DFT results

formula & symmetry & method & isochoric specific heat capacity (298 K) [kJ/(kg K)] \\
\hline
(NH4)2S2O8 & P21/c & r²SCAN+rVV10 & 1.08 \\